Simulation summary

According to HSE06 hybrid DFT, Ge on Al's site next to a vacancy of Al in wurtzite AlN [P63mc] (charge 0, spin 1, about C1 symmetry, nucleus: Al with 4 N at 1.87 to 1.89 Å, 1.87 Å from the atom with the most spin, the higher in isotropic coupling's size of 2 such) has a quadrupole coupling constant CQ(²⁷Al) of -3.57 MHz, a quadrupole asymmetry parameter of 0.68, a site spin magnetisation (Voronoi-cell integration) of -0.001 electrons, an integrated s spin density inside the atomic PAW sphere of -0.003 electrons, a p-orbital spin population in the atom's PAW sphere of -0.005 electrons and a Nd↑ − Nd↓ in the atom's PAW sphere of 0.004 electrons.

At the r2SCAN on HSE06 geometries level, a pair made of chlorine replacing oxygen and carbon replacing oxygen in alpha-Al₂O₃ [R-3c] (charge 0, spin 1/2, about C1 symmetry, nucleus: Al with 5 O at 1.78 to 2.03 Å and 1 Cl at 2.28 Å, 4.86 Å from the atom with the most spin) (remark: the sign means little, as η is near 1) shows a quadrupole coupling constant CQ(²⁷Al) of 4.83 MHz.